Calculated properties

Task: estimate the GGA-PBEsol result for SnGeSe4 (P-42c, no. 112).
Answer: formation energy per atom -0.24 eV per atom

Task: estimate the r²SCAN result for MgY2GeO6 (R-3).
Answer: formation energy per atom -3.10 eV per atom

Task: estimate the vdW-DF-cx result for intermetallic In7Ag (P-6m2, no. 187) (remark: doubtful: it includes the strain energy of another functional's geometry).
Answer: formation energy per atom 0.05 eV per atom

Task: estimate the BLYP result for InAl6N7 (indium aluminum nitride) (Imm2, no. 44) (remark: doubtful: it includes the strain energy of another functional's geometry).
Answer: formation energy per atom -1.25 eV per atom

Q: What does GGA-PBEsol give for LaYAl2O6 (lanthanum yttrium aluminum oxide) (Imm2, no. 44)?
A: The formation energy per atom is -3.44 eV per atom.

Q: What does mBEEF give for intermetallic MgNi2Al (Fm-3m, no. 225) (remark: doubtful: it includes the strain energy of another functional's geometry)?
A: The formation energy per atom is -0.49 eV per atom.

Task: estimate the r²SCAN result for tristrontium diarsenide (Sr3As2) (Immm, no. 71).
Answer: formation energy per atom -1.25 eV per atom
Measurements on Sr3As2 (phase not stated) find a formation enthalpy of -147.3 kcal/mol (298 K).

Task: estimate the r2SCAN+SOC result for AcZn2VN4 (actinium zinc vanadium nitride) (I-42m, no. 121) (remark: doubtful: it includes the strain energy of another functional's geometry).
Answer: formation energy per atom -0.83 eV per atom

Q: What does r²SCAN give for BaHfAs2O8 (C2/m, no. 12)?
A: The formation energy per atom is -2.47 eV per atom.

Task: estimate the GGA-PBEsol result for InGaP2 (indium gallium phosphide) (Cm, no. 8).
Answer: formation energy per atom -0.29 eV per atom

Q: What does SCAN+rVV10 give for Zr4TiC4N (Imm2, no. 44) (remark: doubtful: it includes the strain energy of another functional's geometry)?
A: The formation energy per atom is -1.25 eV per atom.

Q: What does PET-MAD-S 1.6 (machine-learned potential) give for La4SnSe3 (lanthanum tin selenide) (I4/mmm, no. 139)?
A: The formation energy per atom is -1.92 eV per atom.

Task: estimate the GGA-PBEsol result for intermetallic MgY2Zn3Cd (Cm, no. 8).
Answer: formation energy per atom -0.30 eV per atom

Task: estimate the HSE result for intermetallic Ba3In2Sn3 (Cmcm, no. 63).
Answer: formation energy per atom -0.64 eV per atom

Task: estimate the LDA result for Mg3CdHg4Se8 (magnesium cadmium mercury selenide) (C2, no. 5) (remark: doubtful: it includes the strain energy of another functional's geometry).
Answer: formation energy per atom -0.60 eV per atom

Q: What does HSE give for intermetallic Hf3Cu2Al7 (R-3m, no. 166) (remark: doubtful: it includes the strain energy of another functional's geometry)?
A: The formation energy per atom is -0.38 eV per atom.

Task: estimate the GGA-PBEsol result for Ba6Se4S (C2/m, no. 12).
Answer: formation energy per atom -1.84 eV per atom

Task: estimate the r²SCAN result for CsLi3Ta3NbS12 (R-3, no. 148).
Answer: formation energy per atom -1.14 eV per atom

Q: What does GGA-PBEsol give for Zr5Ru (C2/m)?
A: The formation energy per atom is -0.19 eV per atom.

Q: What does PET-OMAD-S (machine-learned potential) give for TaMoN2 (tantalum molybdenum nitride) (P-6m2, no. 187)?
A: The formation energy per atom is -0.86 eV per atom.

Q: What does r²SCAN give for Ti2InN MAX phase?
A: The formation energy per atom is -1.22 eV per atom.

Q: What does MS-B86bl give for PbFe2HfO6 (Pmn21) (remark: not the ground state; doubtful: it includes the strain energy of another functional's geometry)?
A: The formation energy per atom is -1.68 eV per atom.

Q: What does r²SCAN give for Ti3Pt5Ag4 (Cm) (remark: doubtful: it includes the strain energy of another functional's geometry)?
A: The formation energy per atom is -0.35 eV per atom.

Q: What does GGA-PBEsol give for La6SbBi5 (C2/m, no. 12)?
A: The formation energy per atom is -1.09 eV per atom.